DFT results

We ran rev-vdW-DF2 on the (101) Nb2 Si2 V1 surface [P4/mbm] (film 12.4 angstroms in thickness) and found that its density of states N(E) averaged over approximately E_F ± 0.2 eV is 0.698 states/eV per atom. When the (111) Mo1 W1 surface [Fd-3m] (film 3.6 angstroms in thickness) is calculated with PBEsol, the density of states N(E) averaged over approximately E_F ± 0.2 eV is 2.035 states/eV per atom.